Computed values

Q: What does HSE give for delta-Y₄Zr₃O₁₂?
A: The lattice constant a is 5.627 Å, the lattice constant c is 26.73 Å, the density is 5.582 g/cm³, the mean distance to the nearest neighbour is 2.123 Å and the shortest distance between two atoms is 2.089 Å.
In experiments on Y4Zr3O12 (R-3), a = 9.735, c = 9.109 Å (δ-phase, rhombohedral, X-ray powder diffraction).

Q: What does r²SCAN give for the point defect Pt(Pd) in SrPdAg₄ (space group P6̄m2) (1 in 6)?
A: The lattice constant a is 5.622 Å, the lattice constant c is 4.563 Å, the mean distance from the doped site to its 6 nearest neighbours is 2.790 Å and the change in volume per atom is -0.033 %.

Task: estimate the GGA-PBEsol result for the point defect Cl(S) in LaSO (space group Cmce) (8.33% Cl).
Answer: lattice constant a 13.19 Å, lattice constant b 5.885 Å, lattice constant c 5.875 Å, mean distance from the doped site to its nearest neighbour 2.858 Å and change in volume per atom 0.753 %

Task: estimate the r²SCAN result for the point defect P(As) in Si₃As₄ (space group P4̄3m) (1 in 16).
Answer: lattice constant a 5.311 Å, mean distance from the doped site to its 3 nearest neighbours 2.288 Å and change in volume per atom -0.864 %